Calculations on full-Heusler SnVNi$_2$ with rev-vdW-DF2 (remark: in its own antiferromagnetic order) yield a net magnetization of 0.00 μB per atom. Calculations on Na2In2SiS6 (space group Cc) with SCAN yield a formation enthalpy of -1.02 eV/atom. With revPBE, we obtain for half-Heusler CoHfSb (space group F-43m) an atomic volume of 18.9 Å³ per atom. Calculations on orthorhombic tantalum(V) nitride with PBE+D3 (remark: the highest of several in any direction) yield a longitudinal-optical (LO) phonon frequency at the Brillouin zone center of 937 cm⁻¹.